Simulation summary

substitutional Si on the Al site at the Σ7(321)[-111] symmetric tilt grain boundary in CsCl-type NiAl, 1.09 solute atoms per nm²; GGA-PBEsol (remark: not checked against measurements); ΔE_seg, most stable site, referenced to the like site in bulk NiAl (negative for binding): -0.49 eV